Compound	Symmetry	Functional	Computed energy gap [eV]
CrFe2SnC	C2/m	HSE06	0.00